Calculated properties

crystal  system  theory  remark  Δ(2γ_int) per solute atom in the Rice-Wang model, solute at its most stable site on either fracture surface (negative = embrittling) [eV]  ΔW$_{sep}$ (solute at its lowest-energy fracture-surface site) [J m-2]
P at the Σ7 symmetric tilt GB with (321) boundary plane and [$\bar{1}$11] rotation axis in fcc Ir  one solute atom per 0.83 nm²  r²SCAN  only its sign was checked against measurements  -1.84  -0.36